## ordered GaAlSe₀.₅S₂.₅ (Pc)
G0W0 from r2SCAN results
calculated band gap by G0W0: 3.64 eV

## AgAlSe₂ (P3m1), (011̄1) surface
r2SCAN+rVV10 results
surface energy: 0.41 J/m2

## HfO2: polar orthorhombic HfO2 with 1 Si, 1 Y and 1 H added, and 2 Hf removed, structure 9f6673
Our DFT code (PBEsol) results
energy from the start: -0.48 eV

## LiYF4 (I41/a)
r²SCAN results
calculated least direct gap: 8.96 eV
expt.: optical gap 10.5 eV (host band transition energy)

## CdTe with 10^18 phosphorus dopant atoms per cubic centimetre, synthesized at 900 °C with the anion share set to 0.25
Our DFT code (r2SCAN) results
log10 of the holes per cm³: 17.90
log10 of the compensating charge per cm³: 14.98
supersaturation: -0.770 eV

## Na₂S₂O₃ (Cmc2₁)
DD-r2SCANH results
calculated band gap: 7.20 eV

## spinel CdGa₂O₄ (Fd3̄m)
r²SCAN results
net magnetic moment: 0.00 μB/atom

## Hf3Rh4HgCd (I4mm)
r2SCAN+rVV10 results
formation energy: -0.72 eV/atom

## PbCdTeO₆ (P312)
HSE results
calculated band gap: 2.18 eV

## La2PCl2 (R-3m)
vdW-DF3-opt2 results
density: 4.44 g/cm³
energy above competing phases: 3 meV/atom
states at Fermi level: 0.34 per eV per atom

## Ba2AlNbO6 (Fm-3m)
r²SCAN results
density: 6.42 g/cm³
energy above competing phases: 10 meV/atom
cohesive energy: 6.34 eV/atom

## SiMe(C(F)(F)C(F)(F)F)2(N(C)C(C)(C)C), 100 °C
Our DFT code (PBE-D3) results
saddle energy on oxide: 0.23 eV
reaction energy on oxide: -0.78 eV
log10 of the selectivity for oxide: 8.53

## Si₄BC₄P (P3m1)
r²SCAN results
density: 3.14 g/cm³
cohesive energy: 6.15 eV/atom

## Rb2CF6 (I-42m)
r²SCAN results
formation energy: -2.35 eV/atom

## Si-doped AlGaN (30% Al, [Si] = 10^17.85 cm⁻³) grown at 900 °C with Δμ(N) = −1 eV
VASP (PBEsol, Makov-Payne) results
log10 of the free electrons per cm³: 17.69
log10 of the cation vacancies per cm³, bound ones included: 2.567
supersaturation of the donor: -0.890 eV

## ThN₂H₂ (Pa3̄)
HSE results
calculated least direct gap: 4.30 eV

## KAlMo2O8 (P-3m1)
PBE0 results
calculated band gap: 6.37 eV

## MgPtAu (Pnma)
r²SCAN results
cohesive energy: 4.19 eV/atom
states at Fermi level: 0.333 per eV per atom

## ZnTe with 10^20.7 lithium dopant atoms per cubic centimetre, synthesized at 1000 °C with the anion share set to 1
HSE (33% exact exchange) defect energies in mass action results
log10 of the holes per cm³: 19.77
log10 of the compensating charge per cm³: 19.76
log10 of the solubility per cm³: 20.47
supersaturation: 0.0362 eV

## tantalum-doped WSe₂ containing 5 mol% WS₂, with a dopant concentration of 10^20.61 cm⁻³, grown at 1100 °C and anion share 0.8
VASP (PBEsol) results
remark: an upper limit
log10 of the compensating charge per cm³: 12

## CsS3 (P-1), interstitial H
r2SCAN+rVV10, against HSE06's band edges results
defect's deepest level, from the nearer band edge: 1.23 eV
defect's donor level, below the conduction-band bottom: 1.71 eV
interstitial hydrogen's acceptor level above the valence-band top: 1.23 eV

## Ba₂Be₄Al₂O₉ (P6̄2c)
r²SCAN results
formation energy: -3.05 eV/atom

## PtCu₃ (Pm3̄m), (221) surface
r2SCAN+rVV10 results
surface energy: 2.16 J/m2

## InP: InP with 3 P removed, in charge state +1, structure 6d76cd
Our DFT code (PBEsol) results
energy from the start: -0.32 eV